When a two-dimensional crystal of AlSCl is calculated with DFT-HSE06 (remark: doubtful), the electron affinity is 4.0 eV.
When the (1 1 0) facet of TiSnS4 (space group No. 74) (d_slab = 5.0 Å) is calculated with DFT-HSE06, the electron affinity is 4.8 eV.
We ran DFT (LDA) on the (1 1 0) facet of carbon nitride imide (HC2N3) (d_slab = 11.6 Å) and found that its electron affinity is 3.9 eV.
We ran DFT-PBEsol on the (1 0 0) facet of MgAg2GeO4 (space group No. 82) (d_slab = 10.0 Å) and found that its electron affinity is 5.3 eV.